Computed values

crystal; space group; system; theory; remark; result
Li₃AgH₄F₈; R3̄m, no. 166; -; vdW-DF2; doubtful; orientationally averaged effective hole mass (harmonic average) 7.569 m_0
In₂HfSiO₇; Cm, no. 8; -; LAK; doubtful; orientationally averaged effective hole mass (harmonic average) 3.073 m_0
AgBiMo₂O₈; I4̄, no. 82; -; PBE; doubtful; orientationally averaged effective hole mass (harmonic average) 5.481 m_0
Cd8Se4TeS3; R3m; -; PBE; -; "orientationally averaged effective hole mass (harmonic average) 0.180 m_0; E_mix (ref. Cd₂SeTe and Cd₂SeS, both R3m) 7.816 meV/atom"
BiSbSTe₂; R3m, no. 160; -; optB86b-vdW; -; orientationally averaged effective hole mass (harmonic average) 0.156 m_0
In₃Al₃AsP₅; Cm, no. 8; -; PBEsol; -; "orientationally averaged effective hole mass (harmonic average) 0.287 m_0; E_mix (ref. InAlAs₂ and InAlP₂, both Cm) 3.481 meV/atom"
PbSnO2; P4mm; -; LDA; -; orientationally averaged effective hole mass (harmonic average) 3.613 m_0
r-boron nitride; R3m, no. 160; free-standing 2D crystal, number of layers: 4; non-SCC DFTB+LJ (tight binding); -; orientationally averaged effective hole mass (harmonic average) 0.646 m_0